## tetragonal Ti$_{2}$Mn$_{2}$Ir$_{2}$AlGe (space group P$\bar{4}$m2, no. 115)
r2SCAN results
remark: without LO-TO splitting
highest zone-center phonon: 349 cm⁻¹